Simulation summary

CH2CCH on Al-terminated NiAl(100) was studied in rev-vdW-DF2, where its nearest surface Al distance from adsorbate C equals 2.01 angstrom, its length of the C–H bond in the adsorbed state equals 1.10 angstrom and its max. C-C bond length (adsorbate) equals 1.47 angstrom. Within rev-vdW-DF2, CH3CH2NCH2 on Al-terminated Ni2Al3(10-11) is found to have a nearest surface Al distance from adsorbate C of 2.08 angstrom, a nearest surface Al distance from adsorbate N of 1.98 angstrom, a longest C-N bond length in the adsorbate of 1.51 angstrom and a r(C–C) within the adsorbate of 1.52 angstrom. Within rev-vdW-DF2, CH3CCCCH2 adsorbed on the mixed aluminum/rhodium-terminated (110) face of RhAl already carrying 15.8 aluminum adatoms per square nanometer (cell cross-section 1.01 nm^2) (remark: the surface itself rearranges) is found to have a nearest surface Al distance from adsorbate C of 2.01 angstrom and a max. C-C bond length (adsorbate) of 1.51 angstrom. a CH3NCH2 adsorbate on Al-terminated Al3Ti(110) bearing 11.4 C atoms nm⁻² (cell cross-section 1.4 nm^2) was studied in rev-vdW-DF2 (remark: the surface itself rearranges; may include a further rebuilding of the surface), where its nearest surface Al distance from adsorbate C equals 2.02 angstrom, its nearest surface Al distance from adsorbate N equals 1.90 angstrom, its nearest surface Ti distance from adsorbate N equals 2.30 angstrom, its longest C-H bond length in the adsorbate equals 1.11 angstrom and its longest C-N bond length in the adsorbate equals 1.50 angstrom.